First-principles data

K2BeSnCl6 (R3) / HSE06 / calculated smallest direct band-gap energy E_g,dir: 5.10 eV / calculated fundamental gap including spin–orbit effects: 4.95 eV / calculated direct gap E_g,dir with spin-orbit coupling included: 5.04 eV
Rb3PaU3S8 (R-3m, #166) / HSE06 / calculated smallest direct band-gap energy E_g,dir: 0.40 eV
Ba6RhP2Cl3 (C2/m, #12) / HSE06 / calculated smallest direct band-gap energy E_g,dir: 2.03 eV / calculated fundamental gap including spin–orbit effects: 2.00 eV
C19H16ClNO (P-1, #2) / HSE06 / calculated smallest direct band-gap energy E_g,dir: 2.83 eV / calculated fundamental gap including spin–orbit effects: 2.70 eV
Ba3Mo2O8 (C2, #5) / HSE06 / calculated smallest direct band-gap energy E_g,dir: 2.12 eV
NaMnRhSe3 (Cmcm, #63) / HSE06 / calculated smallest direct band-gap energy E_g,dir: 0.55 eV
SrAg2SnS4 (I222, #23) / HSE06 / calculated smallest direct band-gap energy E_g,dir: 1.85 eV / calculated fundamental gap including spin–orbit effects: 1.11 eV / calculated direct gap E_g,dir with spin-orbit coupling included: 1.84 eV
C24H21F2NO3 (P1, #1) / HSE06 / calculated smallest direct band-gap energy E_g,dir: 4.50 eV / calculated fundamental gap including spin–orbit effects: 4.50 eV
Zn3InGaO6 (R3m, #160) / HSE06 / calculated smallest direct band-gap energy E_g,dir: 2.80 eV / calculated fundamental gap including spin–orbit effects: 2.78 eV [measured: Zn3InGaO6 (amorphous): optical gap 2.95 eV (298 K, nominal target composition, film Zn content differs, Tauc plot)]
Y2SiCl2 (R-3m, #166) / HSE06 / calculated smallest direct band-gap energy E_g,dir: 0.86 eV / calculated fundamental gap including spin–orbit effects: 0.33 eV
Ba2HgS5 (Pnma, #62) / r2SCAN+rVV10 / calculated smallest direct band-gap energy E_g,dir: 1.90 eV / calculated fundamental gap including spin–orbit effects: 1.89 eV
Rb6SnBr8 (R-3, #148) / HSE06 / calculated smallest direct band-gap energy E_g,dir: 4.35 eV / calculated fundamental gap including spin–orbit effects: 4.13 eV / calculated direct gap E_g,dir with spin-orbit coupling included: 4.21 eV